[r2SCAN+rVV10] C10H8I3N2Sb (P-1): Sb 5p PDOS per atom integrated over occupied states = 2.2, occupied Sb 5p band center relative to the valence band maximum = -3.56 eV, C 2p PDOS per atom integrated over occupied states = 2.6, occupied C 2p band center relative to the valence band maximum = -5.64 eV, I 5p PDOS per atom integrated over occupied states = 5.4, occupied I 5p band center relative to the valence band maximum = -1.37 eV
[r2SCAN] Rh2IrGa3 (P4/mmm): Rh 4d PDOS per atom integrated over occupied states = 8.4, Rh 4d-band center vs. E_F (occupied states) = -3.32 eV, Ir 5d PDOS per atom integrated over occupied states = 8.1, Ir 5d-band center vs. E_F (occupied states) = -3.68 eV, Ga 4s PDOS per atom integrated over occupied states = 1.0, Ga 4s-band center vs. E_F (occupied states) = -8.49 eV